DFT results

| Crystal | System | Functional | Remark | Shortest interfacial N-In bond, adsorbate N to substrate In [Å] | Shortest interfacial N-O bond, adsorbate N to substrate O [Å] |
|---|---|---|---|---|---|
| atomic N adsorbed on fluorinated bixbyite In2O3(111), with 10.1 F per nm² | surface concentration 0.56E14 cm-2 | r²SCAN+rVV10 | the gap nearly closes, so it's sensitive to the cell and method; one of several forms of this termination; a bond of the surface opens | 2.25 | 1.23 |